breakdown of CCC already adsorbed on molybdenum (111) into C2* and adsorbed C / rev-vdW-DF2 (remark: this method missed its lab check) / energy barrier for the surface reaction from the adsorbed initial state: 0.71 eV
scission of surface-bound SiH(CH3)3 into surface-bound SiH(CH3)2 and CH3 on Ru(0001) / RPBE//rev-vdW-DF2 (remark: it probably has a faster way to split; the reactant is unbound in this method, so this means little) / energy barrier for the surface reaction from the adsorbed initial state: 1.54 eV